DFT results

Within SevenNet-0 (machine-learned potential), Au2Sr4N in I4/mmm, tetragonal is found to have an elastic stiffness coefficient c44 of 11.49 GPa, a Poisson's ratio (Voigt–Reuss–Hill average) of 0.307, a speed of sound (longitudinal, polycrystalline) of 2.902 km s⁻¹, an isotropic aggregate V_S of 1.530 km s⁻¹ and a θ_D^el of 163.8 K.

Cs2BiF6 in P-3m1 was studied in PET-MAD-S 1.6 (machine-learned potential), where its elastic stiffness coefficient c44 equals 15.24 GPa, its Poisson's ratio (Voigt–Reuss–Hill average) equals 0.264, its speed of sound (longitudinal, polycrystalline) equals 2.710 km s⁻¹, its isotropic aggregate V_S equals 1.534 km s⁻¹ and its θ_D^el equals 185.8 K.